Compound	Case	Functional	Remark	Result
amorphous 5:1:6 indium-gallium-zinc oxide	In atom (bonded to 6 O; 2.91 Å from the defect) at interstitial H (charge +1; as a hydroxyl; nearest metals Zn at 2.3 Å, Zn at 2.5 Å, In at 2.5 Å, In at 2.7 Å and In at 2.9 Å)	HSE06 on r2SCAN geometries	such values missed their lab check, which had only other elements; a learned potential made the glass	C_Q (e²qQ/h) of ¹¹⁵In 159 MHz
low-density a-InGaZnO4 (ρ = 4.75 g/cm³)	In atom (bonded to 5 O; 2.78 Å from the defect) at an O vacancy holding two H (charge +2; as one H on metal and a hydroxyl; the missing O was bonded to 2 In, 1 Ga and 1 Zn; nearest metals Ga at 1.9 Å, In at 2.2 Å, In at 2.6 Å, Zn at 2.6 Å and Zn at 3.5 Å)	DFT (r2SCAN)	such values missed their lab check, which had only other elements; a learned potential made the glass	C_Q (e²qQ/h) of ¹¹⁵In 174 MHz; quadrupolar asymmetry parameter ηQ 0.82
amorphous 1:2:1 indium-gallium-zinc oxide	In atom (bonded to 5 O; 3.97 Å from the defect) at interstitial H (charge -1; as H on metal; nearest metals Ga at 1.6 Å, Ga at 2.4 Å, Ga at 2.7 Å, Ga at 2.8 Å and Zn at 3.4 Å)	HSE06 on r2SCAN geometries	such values missed their lab check, which had only other elements; a learned potential made the glass; usually not the lowest form at this charge	C_Q (e²qQ/h) of ¹¹⁵In -303 MHz
amorphous In-Ga-Zn oxide (In:Ga:Zn = 5:1:3)	In atom (bonded to 6 O; 3.85 Å from the defect) at interstitial H (charge -1; as H on metal; nearest metals In at 1.9 Å, In at 1.9 Å, In at 2.5 Å, In at 2.8 Å and Zn at 3.3 Å)	LAK on r2SCAN geometries	such values missed their lab check, which had only other elements; a learned potential made the glass; usually not the lowest form at this charge	C_Q (e²qQ/h) of ¹¹⁵In -162 MHz
amorphous 2:2:1 indium-gallium-zinc oxide	In atom (with a share of the trapped electrons; neighbours O at 2.17, 2.18, 2.20 and 2.25 Å; nearest metal Ga at 2.64 Å; 2.79 Å from the defect) at interstitial H (charge -1; as a hydroxyl; nearest metals Ga at 2.7 Å, In at 2.7 Å, In at 2.8 Å, In at 2.9 Å and In at 3.1 Å)	LAK on r2SCAN geometries	such values missed their lab check, which had only other elements; a learned potential made the glass; metals trap two of the electrons, and in HSE06 such forms are almost never as stable as charge +1	C_Q (e²qQ/h) of ¹¹⁵In -297 MHz; quadrupolar asymmetry parameter ηQ 0.82
amorphous In-Ga-Zn oxide (In:Ga:Zn = 4:1:1)	In atom (bonded to 5 O; 2.41 Å from the defect) at interstitial H (charge -1; as a hydroxyl; nearest metals Zn at 2.2 Å, In at 2.4 Å, In at 2.6 Å, Ga at 2.7 Å and Zn at 3.2 Å)	DFT (r2SCAN)	such values missed their lab check, which had only other elements; a learned potential made the glass; the structure isn't a minimum in HSE06; metals trap two of the electrons, and in HSE06 such forms are almost never as stable as charge +1; includes a lasting rearrangement of the glass	C_Q (e²qQ/h) of ¹¹⁵In 175 MHz; quadrupolar asymmetry parameter ηQ 0.79
In-Zn-O in the amorphous phase (In:Zn at. ratio 2:1)	In atom (with a share of the trapped electrons; neighbours O at 2.21, 2.22, 2.25 and 2.36 Å; nearest metal Zn at 2.72 Å; 1.84 Å from the defect) at an O vacancy holding one H (charge -1; as H on metal; the missing O was bonded to 3 In and 1 Zn; nearest metals Zn at 1.8 Å, In at 1.8 Å, In at 2.2 Å, Zn at 2.9 Å and In at 3.2 Å)	LAK on r2SCAN geometries	such values missed their lab check, which had only other elements; a learned potential made the glass; it may ionize in a larger cell; metals trap two of the electrons, and in HSE06 such forms are almost never as stable as charge +1	C_Q (e²qQ/h) of ¹¹⁵In -329 MHz; quadrupolar asymmetry parameter ηQ 0.81
amorphous 3:1:2 indium-gallium-zinc oxide	In atom (bonded to 5 O; to 6 O without the defect; 3.60 Å from the defect) at an O vacancy holding one H (charge -1; as H on metal; the missing O was bonded to 1 In, 1 Ga and 2 Zn; nearest metals Zn at 1.9 Å, Ga at 1.9 Å, Zn at 2.4 Å, In at 3.2 Å and Ga at 3.4 Å)	HSE06 on r2SCAN geometries	such values missed their lab check, which had only other elements; a learned potential made the glass; it may ionize in a larger cell; metals trap two of the electrons, and in HSE06 such forms are almost never as stable as charge +1	C_Q (e²qQ/h) of ¹¹⁵In 320 MHz
glassy In2O3	In atom (bonded to 6 O at 2.09 to 2.41 Å), sample 4, generated by quenching, no defect introduced	r2SCAN with semicore states	such values missed their lab check, which had only other elements; a learned potential made the glass	C_Q (e²qQ/h) of ¹¹⁵In -336 MHz
In-Zn-O in the amorphous phase (In:Zn at. ratio 1:2)	In atom (with a share of the trapped electrons; neighbours O at 2.14, 2.19, 2.31 and 2.33 Å; nearest metal Zn at 2.87 Å; 5.55 Å from the defect) at interstitial H (charge -1; as a hydroxyl; nearest metals Zn at 2.4 Å, Zn at 2.5 Å, In at 2.6 Å, In at 2.6 Å and In at 2.8 Å)	LAK on r2SCAN geometries	such values missed their lab check, which had only other elements; a learned potential made the glass; it may ionize in a larger cell; metals trap two of the electrons, and in HSE06 such forms are almost never as stable as charge +1; includes a lasting rearrangement of the glass	C_Q (e²qQ/h) of ¹¹⁵In 214 MHz; quadrupolar asymmetry parameter ηQ 0.40
amorphous 2:1:1 indium-gallium-zinc oxide	In atom (bonded to 4 O and 2 H; to 5 O without the defect; 1.84 Å from the defect) at an O vacancy holding two H (charge 0; as two H on metals; the missing O was bonded to 1 In, 1 Ga and 2 Zn; nearest metals In at 1.9 Å, Ga at 2.0 Å, Zn at 2.1 Å, Zn at 2.2 Å and Zn at 3.6 Å)	HSE06 on r2SCAN geometries	such values missed their lab check, which had only other elements; a learned potential made the glass	C_Q (e²qQ/h) of ¹¹⁵In -227 MHz
amorphous 4:2:3 indium-gallium-zinc oxide	In atom (bonded to 5 O at 2.07 to 2.23 Å), sample 2, generated by quenching, no defect introduced	r2SCAN with semicore states	such values missed their lab check, which had only other elements; a learned potential made the glass; the sign means little, as η is near 1	C_Q (e²qQ/h) of ¹¹⁵In 181 MHz
amorphous 2:1:2 indium-gallium-zinc oxide	In atom (bonded to 6 O; 3.60 Å from the defect) at an O vacancy holding one H (charge -1; as H on metal; the missing O was bonded to 1 In, 1 Ga and 1 Zn; nearest metals Ga at 1.8 Å, Zn at 2.0 Å, In at 2.5 Å, Zn at 3.0 Å and Zn at 3.3 Å)	HSE06 on r2SCAN geometries	such values missed their lab check, which had only other elements; a learned potential made the glass; it may ionize in a larger cell; metals trap two of the electrons, and in HSE06 such forms are almost never as stable as charge +1; includes a lasting rearrangement of the glass	C_Q (e²qQ/h) of ¹¹⁵In -159 MHz
amorphous 10:1:1 indium-gallium-zinc oxide	In atom (bonded to 6 O at 2.13 to 2.22 Å), sample 3, generated by quenching, no defect introduced	LAK on r2SCAN geometries	such values missed their lab check, which had only other elements; a learned potential made the glass	C_Q (e²qQ/h) of ¹¹⁵In 140 MHz
amorphous 3:1:1 indium-gallium-zinc oxide	In atom (bonded to 5 O; 3.97 Å from the defect) at interstitial H (charge -1; as a hydroxyl; nearest metals Zn at 2.3 Å, Zn at 2.4 Å, Ga at 2.5 Å, Ga at 2.6 Å and In at 2.6 Å)	DFT (r2SCAN)	such values missed their lab check, which had only other elements; a learned potential made the glass; it may ionize in a larger cell; metals trap two of the electrons, and in HSE06 such forms are almost never as stable as charge +1	C_Q (e²qQ/h) of ¹¹⁵In -105 MHz; quadrupolar asymmetry parameter ηQ 0.76
amorphous 1:3:6 indium-gallium-zinc oxide	In atom (bonded to 5 O; 3.83 Å from the defect) at an O vacancy (charge 0; the missing O was bonded to 2 Ga and 1 Zn; nearest metals Ga at 1.3 Å, Ga at 1.3 Å, Zn at 3.0 Å, Zn at 3.0 Å and Zn at 3.5 Å)	HSE06 on r2SCAN geometries	such values missed their lab check, which had only other elements; a learned potential made the glass; includes a lasting rearrangement of the glass	C_Q (e²qQ/h) of ¹¹⁵In 194 MHz
amorphous 2:1:3 indium-gallium-zinc oxide	In atom (bonded to 6 O; 2.81 Å from the defect) at interstitial H (charge +1; as a hydroxyl; nearest metals Zn at 2.4 Å, Zn at 2.4 Å, In at 2.7 Å, In at 2.8 Å and In at 2.8 Å)	DFT (r2SCAN)	such values missed their lab check, which had only other elements; a learned potential made the glass	C_Q (e²qQ/h) of ¹¹⁵In -347 MHz; quadrupolar asymmetry parameter ηQ 0.26
In-Zn-O in the amorphous phase (In:Zn at. ratio 5:1)	In atom (bonded to 6 O at 2.04 to 2.49 Å), sample 1, generated by quenching, no defect introduced	DFT (r2SCAN)	such values missed their lab check, which had only other elements; a learned potential made the glass	C_Q (e²qQ/h) of ¹¹⁵In 240 MHz; quadrupolar asymmetry parameter ηQ 0.43
In-Ga-O in the amorphous phase (In:Ga at. ratio 3:1)	In atom (bonded to 6 O; 3.04 Å from the defect) at interstitial H (charge -1; as H on metal; nearest metals In at 1.8 Å, In at 2.2 Å, In at 2.5 Å, In at 3.0 Å and In at 3.1 Å)	LAK on r2SCAN geometries	such values missed their lab check, which had only other elements; a learned potential made the glass; usually not the lowest form at this charge	C_Q (e²qQ/h) of ¹¹⁵In 181 MHz
amorphous 2:3:1 indium-gallium-zinc oxide	In atom (neighbours O at 2.06, 2.10, 2.14, 2.33 and 2.54 Å; nearest metal Ga at 3.12 Å; 3.83 Å from the defect) at an O vacancy (charge +2; the missing O was bonded to 2 In, 1 Ga and 1 Zn; nearest metals Ga at 1.7 Å, Zn at 2.1 Å, In at 2.4 Å, In at 2.5 Å and In at 3.5 Å)	LAK on r2SCAN geometries	such values missed their lab check, which had only other elements; a learned potential made the glass; includes a lasting rearrangement of the glass	C_Q (e²qQ/h) of ¹¹⁵In -316 MHz; quadrupolar asymmetry parameter ηQ 0.32
In-Zn-O in the amorphous phase (In:Zn at. ratio 1:3)	In atom (bonded to 4 O and 1 H; to 5 O without the defect; 1.90 Å from the defect) at an O vacancy holding one H (charge +1; as H on metal; the missing O was bonded to 1 In and 3 Zn; nearest metals In at 1.9 Å, Zn at 2.0 Å, Zn at 2.0 Å, Zn at 2.3 Å and Zn at 3.4 Å)	HSE06 on r2SCAN geometries	such values missed their lab check, which had only other elements; a learned potential made the glass; includes a lasting rearrangement of the glass	C_Q (e²qQ/h) of ¹¹⁵In 75 MHz
In-Ga-O in the amorphous phase (In:Ga at. ratio 1:1)	In atom (bonded to 6 O; 3.81 Å from the defect) at an O vacancy (charge +2; the missing O was bonded to 2 In and 1 Ga; nearest metals In at 2.1 Å, In at 2.4 Å, Ga at 2.6 Å, Ga at 3.6 Å and In at 3.7 Å)	DFT (r2SCAN)	such values missed their lab check, which had only other elements; a learned potential made the glass; includes a lasting rearrangement of the glass	C_Q (e²qQ/h) of ¹¹⁵In -277 MHz; quadrupolar asymmetry parameter ηQ 0.29
amorphous In-Zn oxide (In:Zn = 1:1)	In atom (bonded to 6 O; 3.39 Å from the defect) at an O vacancy (charge +2; the missing O was bonded to 1 In and 3 Zn; nearest metals Zn at 2.3 Å, Zn at 2.3 Å, Zn at 2.5 Å, In at 2.5 Å and Zn at 3.0 Å)	HSE06 on r2SCAN geometries	such values missed their lab check, which had only other elements; a learned potential made the glass	C_Q (e²qQ/h) of ¹¹⁵In 238 MHz
amorphous 1:1:4 indium-gallium-zinc oxide	In atom (bonded to 5 O; 3.19 Å from the defect) at an O vacancy holding two H (charge +2; as one H on metal and a hydroxyl; the missing O was bonded to 1 Ga and 2 Zn; nearest metals Ga at 1.8 Å, Zn at 1.9 Å, Zn at 2.9 Å, Ga at 3.3 Å and Zn at 3.4 Å)	LAK on r2SCAN geometries	such values missed their lab check, which had only other elements; a learned potential made the glass	C_Q (e²qQ/h) of ¹¹⁵In -242 MHz
amorphous In-Ga-Zn oxide (In:Ga:Zn = 1:1:2)	In atom (bonded to 5 O; to 6 O without the defect; 2.31 Å from the defect) at an O vacancy (charge 0; the missing O was bonded to 1 In and 2 Ga; nearest metals Ga at 1.5 Å, Ga at 1.6 Å, In at 2.3 Å, Zn at 3.1 Å and Ga at 3.4 Å)	HSE06 on r2SCAN geometries	such values missed their lab check, which had only other elements; a learned potential made the glass	C_Q (e²qQ/h) of ¹¹⁵In -305 MHz